Calculated properties

A neutral Pt vacancy (site 2 of 2) in HfPt3Se8 (space group P-3m1) (36-atom cell) was studied in DFT-LDA, where its N(E) within ~0.4 eV of E_F equals 0.332 states/eV per atom.

Sr2Cu3Ga4Ge (space group P-4m2) was studied in r²SCAN+rVV10, where its N(E) within ~0.4 eV of E_F equals 0.369 states/eV per atom.

Within GGA-PBEsol, Fe substituting for Co (site 1 of 2) in Ti3TaCo8 (space group P-4m2) (12.5% Fe) is found to have a N(E) within ~0.4 eV of E_F of 1.353 states/eV per atom, a spin polarisation of the electronic states near the Fermi level of -12.01 %, a total magnetic moment per cell of 3.188 Bohr magnetons and a largest local magnetic moment (spin contribution) of 1.401 Bohr magnetons.

Within rev-vdW-DF2, the La_Pt× defect (site 1 of 2) in La5Pt2Sn (space group #69) (32-atom cell) is found to have a N(E) within ~0.4 eV of E_F of 1.042 states/eV per atom.